nickel hafnium silicide Ni$_{2}$HfSi in No. 194 by r²SCAN → formation enthalpy -0.77 eV per atom
LiTaO2 in P63/mmc by a fit to the RPA's screening (on r2SCAN's bands) → inverse screening radius 1.43 Å⁻¹
EuScGe in I4/mmm by r²SCAN → maximum magnetic moment on an individual atom 6.88 Bohr magnetons, J$_{s}$ 0.00 T, absolute DOS spin polarization at E$_{F}$ 0.00 %, energetic preference for ferromagnetism over the lowest-lying alternative ordering -29 meV per magnetic atom
yttrium iron germanide YFe$_{4}$Ge$_{2}$ in No. 58 by PBEsol+DMFT at 600 K with a fixed double counting, paramagnetic → paramagnetic DMFT band gap 0.0 eV, DMFT mass enhancement 3.79, γ$_{DMFT}$ per f.u. 150.5 mJ/(mol K²), largest unscreened (instantaneous) local moment along one axis within DMFT 2.31 Bohr magnetons, largest PM-state long-lived site magnetic moment along one axis calculated with DMFT 1.72 Bohr magnetons
aluminum hafnium oxide Al$_{4}$HfO$_{8}$ in No. 12 by HSE06 → computed energy band gap 5.51 eV
iridium gallium boride Ir$_{2}$GaB$_{2}$ in No. 65, no spin by r²SCAN → mean atomic volume 11.3 A^3/atom
alpha′-V$_{2}$NaO$_{5}$ by r²SCAN → net magnetization 0.00 μB per atom
strontium bismuth oxide SrBi$_{2}$O$_{6}$ in No. 162 by r2SCAN+rVV10 → incompressibility 86 GPa
(NH4)2(HSO4)(H2PO4) in P21 by r2SCAN+rVV10 → formation enthalpy -1.17 eV per atom
CdGeO$_{3}$ ilmenite in No. 148, (10-11) face by r²SCAN → γ$_{surf}$ 0.97 J/m²
chalcopyrite CuGaSe2 in I-42d by r²SCAN → density 5.54 g cm⁻³, decomposition energy (negative if stable) -42 meV per atom, cohesive energy (E$_{coh}$) 3.52 eV per atom; vs measured: density = 5.56 g/cm³ (chalcopyrite), cohesive energy = 3.456 eV per atom (mass spectrometry)
calcium tin oxide Ca$_{2}$Sn$_{3}$O$_{8}$ in No. 12 by an optimally tuned hybrid with spin-orbit coupling → computed energy band gap 5.32 eV
Fe-Ni compound Fe$_{3}$Ni$_{8}$ in No. 12, (3 1 -2) face by r²SCAN → work function φ 4.98 eV
indium tin sulfide In$_{2}$SnS in No. 122, (1 1 0) face by r2SCAN+rVV10 → γ$_{surf}$ 0.50 J/m²
zinc beryllium telluride ZnBe$_{2}$Te$_{3}$ in No. 9 by HSE06+D3 → net magnetization 0.00 μB per atom
CoPO$_{4}$ in No. 9 by r2SCAN+U+rVV10 → density 2.88 g cm⁻³, decomposition energy (negative if stable) 104 meV per atom